Crystal, Space group, experimental value, Theory, Result
tetragonal Zn2SnSiAs4, I-4, -, r2SCANh, calculated least direct gap 1.51 eV; calculated band gap with spin-orbit coupling 1.40 eV; density 5.16 g/cm³; energy above competing phases 7 meV/atom
orthorhombic La2Ga4O9, Pbam, -, r2SCANh, calculated least direct gap 4.39 eV; calculated band gap with spin-orbit coupling 4.37 eV; density 5.92 g/cm³; energy above competing phases 95 meV/atom
monoclinic La2FeGaO6, P2_1/c, -, HSE06, calculated least direct gap 3.45 eV; density 6.92 g/cm³; energy above competing phases 17 meV/atom
α-Ga2O3, R-3c, "smallest direct gap = 5.3 eV (α (corundum)), band gap = 5.1 eV (α, corundum), density = 6.44 g/cm³ (alpha)", HSE06, calculated least direct gap 4.89 eV; calculated band gap with spin-orbit coupling 4.64 eV; density 6.47 g/cm³; energy above competing phases 29 meV/atom